First-principles data

| formula | system | theory | remark | result |
|---|---|---|---|---|
| α-cristobalite SiO2(101) with 4.9 single silanols per nm² | band of the antisymmetric Ru-C stretch of C bonded to O and Ru (one mode per cell) at the reacting site before the step O-Ru(C5H5)(CO)2* + H2O → O-Ru(OH)(CO)2* + CpH (earlier: RuCpEt(CO)2 binds at O-H and loses Et as C2H6), 1.6 nm² cell | r2SCAN+rVV10 | not checked against measurements | IIR per cell (E ⊥ surface) 2.0 km/mol |
| amorphous oxide of In and Ga in the atomic ratio 1:1 | O atom (bonded to 4 In at 2.11 to 2.35 Å), quenched structure 7, no defects | r2SCAN | such values missed their lab check; a learned potential made the glass | C_Q(¹⁷O) 1.52 MHz; η (EFG) 0.26 |